First-principles data

When substitutional N on the O site adjacent to substitutional Zr on the Hf site in o-HfO$_{2}$ (Pca2$_{1}$) (charge 0, spin 1/2, on the O site with 3 Hf at a mean 2.10 Å, about C1 symmetry, nucleus: Zr with 6 O at 2.04 to 2.24 Å and 1 N at 2.19 Å, part of the defect, 2.19 Å from the atom with the most spin) is calculated with r2SCAN on HSE06 geometries (remark: the electron may be partly the host's own), the integrated spin magnetization in the atom's Voronoi volume is -0.008 electrons.